Within vdW-DF3-opt2, substitutional mercury on the gold site (HgAu) (site 2 of 2) in SrAuAs in P-6m2 (1/12 substitution) is found to have a D(E) averaged from about 0.4 eV below to about 0.4 eV above EF of 0.181 states/eV per atom. Y substituting for Hf in Hf2V2C3 in C2/m (1 in 10) was studied in r2SCAN+SOC, where its D(E) averaged from about 0.4 eV below to about 0.4 eV above EF equals 0.380 states/eV per atom. Substitutional molybdenum on the chromium site (MoCr) (site 1 of 2) in HfNb2Cr2N5 in R3m (1/8 substitution) was studied in OFR2 (remark: doubtful: the cells may differ in a second way, such as a distortion that only some of them made, so their differences needn't come from the stated change), where its D(E) averaged from about 0.4 eV below to about 0.4 eV above EF equals 0.349 states/eV per atom, its DOS spin polarization near EF equals -6.60 % and its M_tot per cell equals 15.32 Bohr magnetons. Within rMS-RPBEl, S substituting for Te (site 1 of 2) in Y4SnPTe2 in P2/m (1 in 8) is found to have a D(E) averaged from about 0.4 eV below to about 0.4 eV above EF of 0.294 states/eV per atom. Within PBEsol, substitutional scandium on the tantalum site (Sc(Ta)) (14-fold site) in Ta8V in I4/mmm (1/24 substitution) is found to have a D(E) averaged from about 0.4 eV below to about 0.4 eV above EF of 1.367 states/eV per atom. Within PBEsol, Ni3PtSi4Ge4 in I4/mmm is found to have a D(E) averaged from about 0.4 eV below to about 0.4 eV above EF of 0.331 states/eV per atom, an isotropic shear modulus μ (Hill approximation) of 37.89 GPa, an E_VRH of 104.3 GPa, a Γ-point frequency of the computational cell's topmost phonon branch of 411.0 cm⁻¹, a mixing energy relative to NiSiGe and PtSiGe in the P4/mmm structure of 8.451 meV atom⁻¹ and a Poisson's ratio (Voigt–Reuss–Hill average) of 0.376. Substitutional platinum on the rhodium site (PtRh) in Y3RhZn2 in P4/mmm (1/4 substitution) was studied in mBEEF, where its D(E) averaged from about 0.4 eV below to about 0.4 eV above EF equals 0.637 states/eV per atom. Within HSE06, substitutional antimony on the ruthenium site (SbRu) (site 1 of 2) in nine-layer rhombohedral BaRuO3 (1/6 substitution) is found to have a D(E) averaged from about 0.4 eV below to about 0.4 eV above EF of 0.309 states/eV per atom. Mg5AuZn2 in I4/mcm was studied in vdW-DF3-opt1, where its D(E) averaged from about 0.4 eV below to about 0.4 eV above EF equals 0.307 states/eV per atom. A neutral Ir-on-Ni antisite in Ir2RhNiAl4 in P4mm (32-atom cell) was studied in LDA, where its D(E) averaged from about 0.4 eV below to about 0.4 eV above EF equals 0.315 states/eV per atom. Substitutional gold on the copper site (AuCu) in Ti2FeIr2CuAl2 in P-4m2 (1/4 substitution) was studied in r2SCAN+rVV10, where its D(E) averaged from about 0.4 eV below to about 0.4 eV above EF equals 0.459 states/eV per atom, its DOS spin polarization near EF equals 23.69 %, its M_tot per cell equals 3.406 Bohr magnetons and its largest atomic spin magnetic moment equals 1.581 Bohr magnetons. Substitutional phosphorus on the tellurium site (PTe) in ScPd5Te in P4/mmm (1/4 substitution) was studied in r2SCAN-L, where its D(E) averaged from about 0.4 eV below to about 0.4 eV above EF equals 0.350 states/eV per atom. Within PBEsol, substitutional gold on the copper site (AuCu) (7-fold site) in SrHfCu4Al2 in P-6m2 (1/16 substitution) is found to have a D(E) averaged from about 0.4 eV below to about 0.4 eV above EF of 0.463 states/eV per atom. Substitutional tellurium on the sulfur site (TeS) (next to 3 Hf) in HfTaS2Se2 in P3m1 (1/8 substitution) was studied in rVV10, where its D(E) averaged from about 0.4 eV below to about 0.4 eV above EF equals 0.382 states/eV per atom. Within optB88-vdW, a neutral Ga vacancy (5-fold site) in Ba2Zn4Ga3Si in P-4m2 (30-atom cell) is found to have a D(E) averaged from about 0.4 eV below to about 0.4 eV above EF of 0.448 states/eV per atom. Substitutional lead on the tin site (PbSn) in HfCuSn in I4/mmm (1/10 substitution) was studied in HSE06, where its D(E) averaged from about 0.4 eV below to about 0.4 eV above EF equals 0.274 states/eV per atom. Sn substituting for In in Au2Zn2In in I4/mmm (1 in 5) was studied in r2SCAN, where its D(E) averaged from about 0.4 eV below to about 0.4 eV above EF equals 0.298 states/eV per atom. Within PBEsol, IrNi2Zn4 in I4/mmm is found to have a D(E) averaged from about 0.4 eV below to about 0.4 eV above EF of 0.379 states/eV per atom. Within r2SCAN, ordered HfVSi0.75Ge0.25 in Amm2 is found to have a D(E) averaged from about 0.4 eV below to about 0.4 eV above EF of 0.522 states/eV per atom and a mixing energy relative to HfVGe and HfVSi in the I4/mmm structure of -0.763 meV atom⁻¹. Pd5SnP in P4/mmm was studied in r2SCAN, where its D(E) averaged from about 0.4 eV below to about 0.4 eV above EF equals 0.394 states/eV per atom. HfTaNb4N6 in P-6m2 was studied in rMS-RPBEl, where its D(E) averaged from about 0.4 eV below to about 0.4 eV above EF equals 0.235 states/eV per atom. Within r2SCAN, Pd4Au2Cu5 in C2/m is found to have a D(E) averaged from about 0.4 eV below to about 0.4 eV above EF of 0.381 states/eV per atom. A15 Ta3Si was studied in WC, where its D(E) averaged from about 0.4 eV below to about 0.4 eV above EF equals 0.941 states/eV per atom. Within TM, Ta6Ir5Ru3Al2 in I4mm is found to have a D(E) averaged from about 0.4 eV below to about 0.4 eV above EF of 0.692 states/eV per atom.